Calculated properties

Calculations on a (1 1 0) slab of tetragonal Cu₄Zn in I4/m (t_film = 4.1 Å) with RPBE yield a DOS within ~0.2 eV of EF of 0.327 states/eV per atom.
Calculations on a (0 1 0) slab of monoclinic Bi₂Sb₂Se₃Te₃ in Cm (t_film = 4.2 Å) with PBE+D3 yield a conduction band minimum below the vacuum level of 3.45 eV.
With PBE, we obtain for monoclinic Ga₂Al₃P₄As in Cm (remark: doubtful: it includes the strain energy of another functional's geometry) a formation energy per atom of -0.52 eV per atom.
Calculations on the (001) surface of tetragonal WSi2 in I4/mmm (7.8 Å film) with MACE-MPA-0 (machine-learned potential) yield an E_surf of 2.30 J/m².